Pb<sub>4</sub>SnS<sub>4</sub>Se(010) slab (Imm2, no. 44), film 11.8 angstroms in thickness
functional: HISS+SOC
theoretical E<sub>g</sub> (direct): 1.492 eV

Hf<sub>3</sub>Se<sub>4</sub>Te<sub>2</sub> (C2/m, no. 12), isolated sheet, layer count 1
functional: r2SCAN meta-GGA
theoretical E<sub>g</sub> (direct): 0.542 eV

BiGaO3 (P21/c), (001) surface, 11.3 Å film
functional: HSE06 hybrid DFT
theoretical E<sub>g</sub> (direct): 4.304 eV

ordered Ga<sub>0.2</sub>Al<sub>0.8</sub>N(110) slab (I4/m, no. 87), film 4.6 angstroms in thickness
functional: HSE06 hybrid DFT
theoretical E<sub>g</sub> (direct): 3.002 eV